Si (space group Fd-3m), interstitial He at the 90° Shockley partial, Burgers vector 1/6⟨112⟩, line along ⟨110⟩, glide plane (111), core structure: glide set, with the double-period reconstruction, one defect per 15.4 Å of line by DFT-r2SCAN => He nearest-neighbour distance at the dislocation core (q = 0) 2.62 angstrom, Loewdin partial charge of the helium atom at the dislocation core, for overall defect charge 0 0.04 e, distance from the dislocation core center to the most stable site, q = 0 1.9 angstrom, excess Voronoi volume of its most stable site in the clean dislocation core, for charge state 0 3.4 %